Al5Y3O12 garnet, point defect Ni_i / DFT (r2SCAN) / Bader charge on Ni for defect charge state q = +4: 1.44 e / Bader charge on Ni for defect charge state q = +2: 1.15 e / Bader charge on Ni for defect charge state q = +1: 0.61 e / Bader charge on Ni for defect charge state q = 0: -0.01 e